Computed values

[r2SCAN+rVV10//rev-vdW-DF2] Al(Me-amd)I2 adsorbed on Al-terminated NiAl(100), Me-amd: N,N'-dimethylacetamidinate (remark: the same calculation in rev-vdW-DF2 missed its lab check on binding energies; a bond is so stretched that an adsorbate may be little more than its pieces): harmonic free energy of adsorption at 10 Pa (200 °C) = -2.13 eV, harmonic free energy of adsorption at 10 Pa (300 °C) = -1.78 eV, harmonic free energy of adsorption at 10 Pa (400 °C) = -1.43 eV